Formula & Space group & Case & Functional & Remark & Result \\
\hline
Al$_{2}$Ca & Fd$\bar{3}$m, #227 & point defect V$_{\mathrm{Al}}$ & RPBE + dilute-defect thermodynamics & the same calculation in r2SCAN missed its lab check on diffusion in compounds & effective formation energy at 300 °C in the stoichiometric crystal 1.19 eV; effective defect formation energy E$_{f}$,eff from the local Arrhenius slope of concentration at 300 °C, off-stoichiometric with 0.2 at.% excess Al 1.59 eV; effective defect formation energy E$_{f}$,eff from the local Arrhenius slope of concentration at 300 °C, off-stoichiometric with 0.2 at.% excess Ca 0.63 eV \\
monoclinic-phase HfO$_{2}$(010) capacitor with Mo(110) electrodes and 5.6 excess O atoms per nm² & - & Hf atom (bonded to 6 O at 2.02 to 2.19 Å and 1 Mo at 3.65 Å; 2.0 Å from the defect's centre; 3.1 Å into the monoclinic HfO2(010) from the electrode's outer plane) at an O vacancy (1.9 Å into the monoclinic HfO2(010) from the electrode's outer plane) in a stack & PBEsol ΔSCF on r2SCAN geometries & atoms' shifts narrowly missed their lab check; one small model of the interface; a final state screened by an electron from the metal, up to 1 eV under the poorly screened one; the shift's zero is unsure by a few tenths of an eV; the frozen core made Hf's shifts 21% too large in test molecules & ΔE$_{B}$(Hf 4f) with respect to the mean E$_{B}$ 3 to 5.5 Å from the metal in monoclinic HfO$_{2}$(010) without the defect -0.47 eV; initial-state term of ΔE$_{B}$(Hf 4f) relative to the mean E$_{B}$ at 3–5.5 Å from the metal in defect-free monoclinic HfO$_{2}$(010) -0.17 eV; screening part of the Hf 4f XPS chemical shift, measured from the mean line position 3–5.5 Å away from the metal in (010)-oriented monoclinic HfO$_{2}$ with the defect absent -0.30 eV \\
single Ti atom adsorbed on a suspended 2H-MoSe$_{2}$ monolayer & - & - & rev-vdW-DF2 & such values missed their lab check & charge-state transition level (+/2+) referenced to the VBM -0.19 eV; charge-state transition level (+/2+) under the CBM 1.69 eV; (+2/+1) transition level referenced to vacuum -5.73 eV; charge-state transition level (0/+) referenced to the VBM -0.48 eV; charge-state transition level (0/+) under the CBM 1.98 eV; (+1/0) transition level referenced to vacuum -6.02 eV \\
intermediate in the insertion channel leading to Hf(SiClF$_{2}$)Cl$_{3}$ in the gas-phase HfCl$_{4}$ + SiF$_{2}$ reaction & - & 2S+1 = 1, both reactant-side and product-side bonds present & ωB97X-D3(BJ) & - & S$_{rel}$ (298 K, 1 bar, separated reactants as zero) -165.0 J/(mol K); hafnium–fluorine interatomic distance (shorter additional reactant–reactant bond) 2.27 Å; MBO(Hf–F) for the shorter additional inter-reactant bond 0.29; hafnium–fluorine interatomic distance (longer additional reactant–reactant bond) 2.28 Å; MBO(Hf–F) for the longer additional inter-reactant bond 0.29; overall charge on the first reactant's atoms by Hirshfeld (stockholder) partitioning -0.03 e \\
diamond-cubic Ge & Fd-3m & interstitial C & DD-RSH-CAM & an unsure finite-size correction; a lower state may be missing; a charge may not be stable; this method missed its lab check on levels & 0–0 transition energy for hole capture starting from charge state -1 0.41 eV; relaxation energy for hole capture in charge state -1 0.44 eV; average phonon energy ⟨ħω⟩ for hole trapping at a defect of charge -1 15 meV; S (Huang–Rhys, lower bound) for h⁺ capture at q = -1 29.7; classical hole capture barrier (q = -1) 0.00 eV \\
one B atom on free-standing monolayer h-BN with a divacancy & - & - & r2SCAN+rVV10 & barely checked against measurements & adsorption energy at the most favorable site (isolated-atom reference, positive if exothermic) 10.38 eV; energy relative to an adatom on the pristine sheet (at its deepest site) -9.74 eV \\
Zn/Si co-substituted wurtzite Al$_{0.75}$Sc$_{0.25}$N with cation-site fractions of 4.17% Zn and 4.17% Si & - & fully relaxed, single Al$_{32}$Sc$_{12}$Si$_{2}$Zn$_{2}$N$_{48}$ SQS & PBEsol & - & longitudinal bulk acoustic wave velocity along the c axis, open circuit 8.86 km s⁻¹ \\
gaseous Sn(SH) & - & name: (sulfanyl)tin & r2SCAN-D4//ωB97X-D3(BJ) & not checked against measurements & vertical ionization energy 7.14 eV; adiabatic IE 7.12 eV; VEA 1.09 eV; EA_ad 1.24 eV; vertical electron detachment energy of the anion 1.29 eV \\